## V₅SiC₂ (I4/mcm, #140), Pt in dilute solid solution
r2SCAN meta-GGA results
ΔH_sol(Pt): 0.14 eV
enthalpy of solution of Pt at saturation: 1.26 eV
volume change per Pt solute atom: 5.6 Å³

## D022 Pt₃V
r2SCAN meta-GGA results
lowest E_f (antisite pair): 0.71 eV

## hafnium titanium nitride (HfTi₃N₂) (Amm2, #38)
GGA-PBEsol results
average volume per atom: 12.8 Å³/atom

## intermetallic YZrPd₆ (111) surface (P4/mmm, #123)
r2SCAN meta-GGA results
specific surface energy: 1.86 J/m^2

## intermetallic Zr₃TaFe₈ (P3m1, #156)
r2SCAN meta-GGA results
average volume per atom: 14.6 Å³/atom

## Ti6Ga2C (P4/mmm)
r2SCAN meta-GGA results
maximum local moment m_max: 0.71 μB
saturation magnetic polarisation Js: 0.00 T
abs(P(EF)): 0.00 %
energy of the lowest non-ferromagnetic order relative to the ferromagnetic state: -25 meV per magnetic atom

## Sc2InTe (P63/mmc), (10-11) surface
r²SCAN+rVV10 results
remark: perhaps lowered by a distortion
specific surface energy: 0.86 J/m^2

## YSbSe3 (P21/m)
r2SCAN meta-GGA results
density ρ: 5.04 g/cm^3
E_hull (compound itself excluded from the hull): 29 meV/atom
energy of cohesion: 4.06 eV atom⁻¹

## terbium silver silicide (Tb₂AgSi₃) (Fmmm, #69)
r2SCAN meta-GGA results
density ρ: 7.10 g/cm^3
E_hull (compound itself excluded from the hull): -32 meV/atom
DOS at the Fermi level: 0.24 per eV per atom

## double perovskite InBa₂SbO₆
r2SCAN meta-GGA results
density ρ: 7.08 g/cm^3
E_hull (compound itself excluded from the hull): -73 meV/atom
energy of cohesion: 5.02 eV atom⁻¹
observed: InBa2SbO6 (tetragonal): density = 7.33 g/cm³

## intermetallic MnFe₂Ga₃ (131) surface (Cmmm, #65)
RPBE results
Ead of O using RPBE: -0.05 eV
RPBE-calculated adsorption energy E_ads for CO: -1.33 eV
difference in adsorption energy (O minus CO) calculated with the RPBE functional: 1.28 eV

## intermetallic Ta₈Ag (110) surface (I4/mmm, #139)
r2SCAN meta-GGA results
specific surface energy: 2.31 J/m^2